Formula, System, Functional, Remark, Electron affinity χ [eV]
Sb2SeTe2, "sheet, +1.5% biaxial strain in its plane", GGA-PBEsol, doubtful, 4.9
SnS2, "2D form, strained +3% along both in-plane axes", HSE06@PBE, -, 5.0
SnSb2Te4, 2D form, vdW-DF, -, 4.4
CuBr, sheet, GGA-PBEsol, -, 3.6